[GAM] CaPtSi in No. 129: N(E) within ~0.2 eV of E_F = 0.632 states/eV per atom
[DFT-PBEsol] NbNiSn in No. 216: N(E) within ~0.2 eV of E_F = 1.242 states/eV per atom, ⟨v_F⟩ = 2.291 10⁵ m/s, G_H = 69.79 GPa, Hill-averaged Young's modulus = 182.6 GPa, c11 = 262.9 GPa, c12 = 106.6 GPa
[DFT-r2SCAN] In2PtSc3 in No. 123 (remark: doubtful): N(E) within ~0.2 eV of E_F = 0.594 states/eV per atom
[DFT-HSE06] AgInZnZr in No. 99: N(E) within ~0.2 eV of E_F = 0.381 states/eV per atom, ⟨v_F⟩ = 6.358 10⁵ m/s, G_H = 41.72 GPa, Hill-averaged Young's modulus = 108.9 GPa, c11 = 135.4 GPa, c12 = 70.82 GPa